Within r²SCAN+U, Ba4Mn3O10 (Cmce) is found to have a ∂Pa/∂T at constant strain at 300 K of 3.7 MPa/K, a thermal pressure coefficient along the b axis at 300 K of 4.2 MPa/K and a c-axis thermal pressure coefficient at 300 K of 3.2 MPa/K.
Within r²SCAN, α-quartz-type gallium arsenate is found to have a ∂Pa/∂T at constant strain at 300 K of 1.0 MPa/K, a thermal pressure coefficient along the b axis at 300 K of 1.0 MPa/K and a c-axis thermal pressure coefficient at 300 K of 0.69 MPa/K.
hexagonal GaTe (P63/mmc) was studied in r²SCAN+rVV10, where its ∂Pa/∂T at constant strain at 300 K equals 0.94 MPa/K, its thermal pressure coefficient along the b axis at 300 K equals 0.94 MPa/K and its c-axis thermal pressure coefficient at 300 K equals 0.58 MPa/K.
Within r²SCAN, SrAlSi (P-6m2) is found to have a ∂Pa/∂T at constant strain at 300 K of 1.7 MPa/K, a thermal pressure coefficient along the b axis at 300 K of 1.7 MPa/K and a c-axis thermal pressure coefficient at 300 K of 2.4 MPa/K.
Within r²SCAN, Zr7Ba2O16 (#148) is found to have a ∂Pa/∂T at constant strain at 300 K of 4.0 MPa/K, a thermal pressure coefficient along the b axis at 300 K of 4.0 MPa/K and a c-axis thermal pressure coefficient at 300 K of 4.2 MPa/K.
Within r²SCAN, kotulskite (PdTe) (P63/mmc) is found to have a ∂Pa/∂T at constant strain at 300 K of 4.6 MPa/K, a thermal pressure coefficient along the b axis at 300 K of 4.6 MPa/K and a c-axis thermal pressure coefficient at 300 K of 4.6 MPa/K.
Within r²SCAN+U, BaFe2O4 (Cmc21) is found to have a ∂Pa/∂T at constant strain at 300 K of 2.0 MPa/K, a thermal pressure coefficient along the b axis at 300 K of 2.0 MPa/K and a c-axis thermal pressure coefficient at 300 K of 1.9 MPa/K.
MgSr3GeN4 (#52) was studied in r²SCAN, where its ∂Pa/∂T at constant strain at 300 K equals 2.4 MPa/K, its thermal pressure coefficient along the b axis at 300 K equals 2.1 MPa/K and its c-axis thermal pressure coefficient at 300 K equals 2.7 MPa/K.
Ir3RuO8 (#71) was studied in r²SCAN, where its ∂Pa/∂T at constant strain at 300 K equals 3.0 MPa/K, its thermal pressure coefficient along the b axis at 300 K equals 3.2 MPa/K and its c-axis thermal pressure coefficient at 300 K equals 2.8 MPa/K.
C54 TiSi2 (Fddd) was studied in r²SCAN, where its ∂Pa/∂T at constant strain at 300 K equals 4.1 MPa/K, its thermal pressure coefficient along the b axis at 300 K equals 3.9 MPa/K and its c-axis thermal pressure coefficient at 300 K equals 4.4 MPa/K.
Within r²SCAN, Ga4BaO7 (#176) is found to have a ∂Pa/∂T at constant strain at 300 K of 2.9 MPa/K, a thermal pressure coefficient along the b axis at 300 K of 2.9 MPa/K and a c-axis thermal pressure coefficient at 300 K of 2.3 MPa/K.
β-molybdenum disilicide was studied in r²SCAN, where its ∂Pa/∂T at constant strain at 300 K equals 4.8 MPa/K, its thermal pressure coefficient along the b axis at 300 K equals 4.8 MPa/K and its c-axis thermal pressure coefficient at 300 K equals 4.3 MPa/K.